Computed values

Within HSE06+SOC, the Al0.125Ga0.875P0.375Sb0.625/In0.1875Al0.8125As0.375P0.3125Sb0.3125 heterojunction grown on GaAs0.5625Sb0.4375(001) (remark: the electron barrier from the first layer into the second and hole barrier from the first layer into the second missed their lab checks) is found to have an electron barrier from the first layer into the second of -0.126 eV.
a B4C(010) (Cm)/CuPN2(101) (I-42d) junction was studied in r2SCAN+rVV10, where its interface dipole equals 0.23 eV.
gamma-Ca2SiO4 was studied in r2SCAN meta-GGA, where its thermal pressure at 300 K (a) equals 2.0 MPa/K, its thermal pressure at 300 K (b) equals 2.6 MPa/K and its thermal pressure at 300 K (c) equals 2.4 MPa/K.
Within r2SCAN+SOC, Cr2YSiC [Cmcm, No. 63] is found to have a magnetic anisotropy constant of 0.35 MJ/m³ and a magnetic anisotropy energy of 0.081 meV per magnetic atom.